According to scalar-relativistic r2SCAN, the Be + Nb system (two neutral atoms in free space) (most stable electronic state found, E = 0 for the dissociated atoms) (remark: not checked against measurements) has an interaction energy at a separation of 0.35 Å of 1008.1 eV, an interaction energy at a separation of 0.4 Å of 715.1 eV, an interaction energy at a separation of 0.45 Å of 517.8 eV, an interaction energy at a separation of 0.5 Å of 383.2 eV, an interaction energy at a separation of 0.6 Å of 222.8 eV and an interaction energy at a separation of 0.7 Å of 136.6 eV.